* elementary step CH2CCH* + * → CH2C* + CH* on Ru(0001): rev-vdW-DF2 (remark: not checked against measurements) energy change of the surface reaction, each species adsorbed on its own -0.50 eV
* elementary step CH2C* → CHC* + H* on CO-covered Rh(111) with 6.0 preadsorbed CO per nm², in-plane cell area 1.01 nm²: optB88-vdW//rev-vdW-DF2 (remark: not checked against measurements) energy change of the surface reaction, each species adsorbed on its own 0.68 eV
* amorphous HfO2 with 6.7 OH per nm², reaction O-H* + Ru(EtCp)2 → O-Ru(EtCp)* + EtCpH (Ru(EtCp)2 = bis(ethylcyclopentadienyl)ruthenium) at a full inhibitor layer of acetylacetone (enol) (bound by Hacac + OH* → C5H7O2* + H2O; 3.3 per nm²), less one molecule per cell,, 1.19 nm² cell: HSE06-D3(BJ)//r²SCAN+rVV10 (remark: not checked against measurements; one patch of a glass that a learned potential made) reaction energy to the adsorbed products, relative to the separated reactants 1.91 eV
* reaction Ir(cyclo[CH2CHCHCHCHCH])(MeCp)* → Ir(MeCp)* + cyclo[CH2CHCHCHCHCH]* on Ir(211): rev-vdW-DF2 (remark: this method puts whole depositions too far uphill; a pose with a barely broken bond is lower) energy change of the surface reaction, each species adsorbed on its own -0.73 eV
* Si(100)-(2×1), with one Cl on each dimer atom, reaction Cl* + PH3 → PH2* + HCl, 1.18 nm² cell: rev-vdW-DF2//r²SCAN+rVV10 (remark: not checked against measurements; the gaseous product is hardly bound there) reaction energy to the adsorbed products, relative to the separated reactants 0.70 eV
* reaction MoO(acac)2* → Mo(acac)2* + O* on Mo(321), acac: acetylacetonate: RPBE//rev-vdW-DF2 (remark: this method puts whole depositions too far uphill) energy change of the surface reaction, each species adsorbed on its own -0.15 eV
* otherwise clean Si(001)-2×1 with one Ge atom occupying the closest equivalent top site that is not bonded to the site, reaction SiH2* → SiH* + H* (decomposition of an adsorbed fragment; the group's H moves to a surface Si atom that is two bonds from its site) bridging the two atoms of one dimer (Si and Si), A = 2.36 nm² per surface cell: HSE06-D3(BJ)//r²SCAN+rVV10 (remark: not checked against measurements; the path was followed in a higher electronic state) ΔrE 0.14 eV
* loss of one H atom from adsorbed Co(CH2CHCH2) to the Co(0001) surface, leaving Co(CH2CHCH)* and H*: RPBE//rev-vdW-DF2 (remark: this method puts whole depositions too far uphill) energy change of the surface reaction, each species adsorbed on its own 0.14 eV
* a-Al2O3 slab with 7.2 surface OH per nm², reaction OH* + tBuCOOH → O2CtBu* + H2O (tBuCOOH = pivalic acid), A = 1.11 nm² per cell: optB88-vdW//r²SCAN+rVV10 (remark: not checked against measurements; one patch of a glass that a learned potential made; other bonds change too; the slab has a lower form) net reaction energy with reactants and products at infinite separation -0.24 eV, E_des of the gaseous product 1.10 eV
* the reaction TaF5* + AlI3* → AlFI3* + TaF4* on Al-terminated Al3Ta(110): rev-vdW-DF2 (remark: this method puts whole depositions too far uphill; an adsorbate has partly split) energy change of the surface reaction, each species adsorbed on its own 0.29 eV
* elementary step SiHF2* → SiHF* + F* at the Co/Si-terminated (100) surface of CoSi: r²SCAN+rVV10//rev-vdW-DF2 (remark: not checked against measurements; the slab's lower magnetic state isn't used) energy change of the surface reaction, each species adsorbed on its own 0.58 eV
* pristine Cu(111), reaction [C5HF6O2]* + Hf(NMe2)4 → NMe2* + [C5HF6O2]Hf(NMe2)3* (Hf(NMe2)4 = tetrakis(dimethylamido)hafnium) at a full inhibitor layer of hexafluoroacetylacetone (enol) (bound by Hhfac → C5HO2F6* + ½ H2; 2.7 per nm²), A = 1.48 nm² per cell: r²SCAN+rVV10 (remark: not checked against measurements; a surface atom is drawn up, over an unknown barrier) reaction energy to the adsorbed products, relative to the separated reactants 0.15 eV